DFT results

Within r²SCAN+rVV10, tellurium incorporated on the calcium sublattice (TeCa) in fluorite CaF₂ (1 in 8) is found to have a total spin magnetic moment of the cell of 2 Bohr magnetons and a largest atomic spin magnetic moment of 0.647 Bohr magnetons.
Within v2-sregTM, neutral hydrogen in an interstitial position (Hᵢ) in scandium silicide (Sc₃Si₅) (space group P1, no. 1) (32-atom cell) is found to have a N(E) within ~0.4 eV of E_F of 0.284 states/eV per atom.
Ba₃NiRu₂Ir₃Sb₆ (space group F222, no. 22) was studied in r2SCAN meta-GGA, where its formation energy equals -0.5 eV/atom.
indium tin bromide (InSnBr₃) (space group R-3, no. 148) was studied in DFT (PBEsol), where its mean atomic volume equals 37 Å³/atom.